| crystal | symmetry | case | method | remark | ⁹¹Zr anisotropic hyperfine coupling constant b (A∥ = a + 2b) [MHz] |
|---|---|---|---|---|---|
| monoclinic O₂Zr | P2₁/c | complex formed by hydrogen at an interstitial site and lanthanum on the zirconium site, charge -1, spin 1/2, about C1 symmetry, nucleus: Zr with 7 O at 2.06 to 2.28 Å, 3.58 Å from the atom with the most spin | r²SCAN on HSE06 geometries | hardly checked against measurements for such a metal; this charge is never the stable one; the orbital term is left out, and may be large; the isotropic part lacks core polarization; in a test radical the isotropic part was over 25% off the all-electron value | 0.71 |